DFT results

When one boron atom captured by a single vacancy in hexagonal zirconium (space group P63/mmc) (B in 6-fold Zr coordination) is calculated with r²SCAN, the vibrational energy ħω of B in the fixed host (lowest of three modes) is 62 meV, the vibrational energy ħω of B in the fixed host (middle of three modes) is 67 meV and the vibrational energy ħω of B in the fixed host (highest of three modes) is 68 meV.